First-principles data

| crystal | space group | case | method | remark | magnetic moment [μB/atom] |
|---|---|---|---|---|---|
| Sr2Ni3 | P-3m1 | (10-10) surface, 7.0 Å film | WC | - | 0.21 |
| CaMnFeGe2 | I-4m2 | (100) surface, 5.8 Å film | PBEsol | - | 0.83 |
| CrPdAs | P-62m, hexagonal | (10-10) face, 5.6 Å film | r2SCAN | - | 1.30 |
| NbVSe4 | C2/m, monoclinic | - | LDA | - | 0.24 |
| MnFe2CoPt2 | P4mm, tetragonal | (110) face, 7.4 Å film | rMS-RPBEl | doubtful | 1.59 |
| Fe5Co6Si | Immm, orthorhombic | (001) face, 17.7 Å film | HSE12s | - | 2.17 |
| NiAl5 | - | (110) surface slab, about 8 Å thick, with Ti for the outermost Al | r2SCAN | - | 0.28 |
| Mn2Fe5Al | I4/mmm | - | HISS | doubtful: the run may have ended in a false, metastable or unconverged electronic or spin state | 2.16 |
| IrNiO4 | I41md, tetragonal | (110) face, 4.4 Å film | LDA | - | 0.12 |
| gadolinium sesquioxide (Gd2O3) | - | (0001) surface slab, about 12 Å thick, with Se for the outermost O | PBEsol | - | 2.80 |
| Co3PdNi2 | P4/mmm, tetragonal | (110) face, 7.1 Å film | HSE06 | doubtful: the cells may be in different spin or electronic states, so their differences needn't come from the stated change | 1.37 |
| MnFePtAl3 | I4/mmm, tetragonal | - | BEEF-vdW | - | 0.30 |